DFT results

cubic In3Ga2Bi (space group No. 224) by r2SCAN meta-GGA => volume 27.1 Å³ per atom
triclinic Cs4FeO3 (space group No. 2) by r2SCAN+U+rVV10 => volume 25.9 Å³ per atom
tetragonal Nb5MoMn4 (space group No. 123) by r2SCAN meta-GGA => volume 14.7 Å³ per atom
trigonal ordered Hf0.5Zr1.5InC (space group No. 156) by r2SCAN meta-GGA => volume 18.2 Å³ per atom
orthorhombic Cs2MgBr3Cl (space group No. 71) by r2SCAN+rVV10 => volume 34.2 Å³ per atom
ZrCrSi2 (space group Pbam) by r2SCAN meta-GGA => volume 15.1 Å³ per atom
tetragonal Rh2MoAl (space group No. 123) by r2SCAN meta-GGA => volume 13.8 Å³ per atom
KAgCrO4 (space group P21/m) by r2SCAN meta-GGA => volume 16.5 Å³ per atom